Calculated properties

PET-OMat-S (machine-learned potential) run on hexagonal Mo6As5P (space group P-62m) finished: Hill-averaged shear modulus G_H = 113.8 GPa, modulus of elasticity (Hill average) = 283.4 GPa, highest Gamma-point phonon wavenumber of the calculated cell = 356.9 cm⁻¹, mixing enthalpy with respect to P-6m2 MoP and P-6m2 MoAs = 4.658 meV per atom, ν (Hill average) = 0.245, longitudinal sound speed in the polycrystalline material = 6.297 km s⁻¹
LDA run on Na3Sr3AsSb2 (space group P-62m) finished: average volume per atom = 28.6 A^3/atom
MACE-MPA-0 (machine-learned potential) run on orthorhombic RbNaH2I4 (space group I222) (remark: without LO-TO splitting) finished: top zone-centre optical mode = 925 cm⁻¹
PBEsol run on tetragonal MgLaCu (space group P4/nmm) (remark: without LO-TO splitting) finished: top zone-centre optical mode = 300 cm⁻¹
HSE06 run on γ-dicalcium silicate finished: computed E_g^dir = 6.083 eV
PBEsol run on tetragonal Cs5AuO2Se (space group P4/mmm) (remark: without LO-TO splitting) finished: top zone-centre optical mode = 584 cm⁻¹
HSE06 run on VNO (space group P21/c), on the lattice of NbNO finished: computed E_g^dir = 1.361 eV
BEEF-vdW run on monoclinic K2PbHfTe4 (space group P2/m), at 2 GPa finished: lowest optical phonon frequency at Γ (imaginary shown as negative) = 33.84 cm⁻¹
HSE06 run on AuCuGa2O4 (space group P-6m2), on the lattice of AgCuGa2O4 finished: lowest optical phonon frequency at Γ (imaginary shown as negative) = 51.93 cm⁻¹
HSE06 run on monoclinic YScC (space group P2/m) finished: ΔH_f = -0.50 eV per atom
r2SCAN run on orthorhombic SrIrRh (space group Imma) finished: density of electronic states g(E) within roughly 0.2 eV on either side of the Fermi level = 0.912 states/eV per atom, unscreened plasma energy averaged over polarisation directions = 3.987 eV, (ρλ)_avg over directions = 13.16 10⁻¹⁶ Ω m²
HSE06 run on rhombohedral VRuCoSi3 (space group R3m) finished: lowest optical phonon frequency at Γ (imaginary shown as negative) = 165.5 cm⁻¹
LDA run on NaCl-type indium monoselenide finished: density of electronic states g(E) within roughly 0.2 eV on either side of the Fermi level = 0.469 states/eV per atom, mean carrier speed at the Fermi energy = 8.984 10⁵ m/s
SevenNet-0 (machine-learned potential) run on Ti2CGe (space group R3m) finished: average volume per atom = 13.5 A^3/atom
DD-r2SCANH run on triclinic Ge3Se4O2 (space group P1), +1.2% biaxial strain in the (010) plane finished: computed E_g^dir = 2.698 eV
HSE06 run on tetragonal HfMo5 (space group P4/mmm) finished: average volume per atom = 16.3 A^3/atom
r2SCAN run on cubic indium phosphide (space group F-43m), +2% biaxial strain in the (110) plane finished: elastic strain energy = 8.530 meV per atom, mean in-plane normal stress in the tension-positive convention = 2.606 GPa
PBEsol run on HgZn3S3Te (space group P3m1) finished: ΔH_f = -0.50 eV per atom
r2SCAN run on trigonal InB2P3 (space group P3m1) finished: density of electronic states g(E) within roughly 0.2 eV on either side of the Fermi level = 0.197 states/eV per atom
AM05 run on rhombohedral CdSiF6 (space group R-3) finished: average volume per atom = 12.0 A^3/atom
PBEsol run on tetragonal Na2AgBr3 (space group I4/mmm) finished: highest Gamma-point phonon wavenumber of the calculated cell = 169.4 cm⁻¹
HSE06 run on CaPbMo2O8 (space group I-4) finished: computed energy band gap = 3.86 eV
r2SCAN50 run on monoclinic Ag2TlInI4 (space group P2/m), on the lattice of Na2TlInI4 finished: computed energy band gap = 4.74 eV
optB88-vdW run on trigonal RbCsCd2As2 (space group P-3m1) (remark: doubtful: it includes the strain energy of another functional's geometry) finished: ΔH_f = -0.46 eV per atom
MACE-MPA-0 (machine-learned potential) run on tetragonal LaPt2Al2B (space group P4/mmm) finished: elastic modulus C44 = 50.84 GPa, ν (Hill average) = 0.406, longitudinal sound speed in the polycrystalline material = 4.022 km s⁻¹, speed of sound (shear waves, polycrystal) = 1.598 km s⁻¹, θ_D from elastic constants = 206.5 K
HSE06 run on Pt2CuAl (space group P4/mmm) finished: computed energy band gap = 0.00 eV
PBEsol run on rhombohedral SrGaB2O6 (space group R-3), -0.5% biaxial strain in the (0001) plane finished: average volume per atom = 11.2 A^3/atom
r2SCAN run on orthorhombic Bi2GeO5 (space group Cmc21) finished: ε(0) = 32.6
PBEsol run on rhombohedral Ba2MgPd (space group R3m) finished: lowest optical phonon frequency at Γ (imaginary shown as negative) = 48.49 cm⁻¹, basal-plane ρ_e-ph at 300 K = 48.36 μΩ cm, c-axis electron-phonon resistivity at 300 K = 56.54 μΩ cm, EPC constant λ = 0.263, conduction-electron mean free path at 300 K = 8.377 nm
HSE06+D3(BJ) run on trigonal TiSnSe4 (space group P-3m1) finished: elastic modulus C33 = 51.93 GPa, elastic modulus C44 = 15.40 GPa, ν (Hill average) = 0.237
r2SCAN run on zinc-blende ZnSe (space group F-43m), +3.6% shear strain between [110] and [001] finished: elastic strain energy = 3.819 meV per atom, shear stress τ = 1.512 GPa
PBEsol run on tetragonal MnNiCu2 (space group I4/mmm), on the lattice of MnPtCu2 finished: magnetic moment = 1.07 μB/atom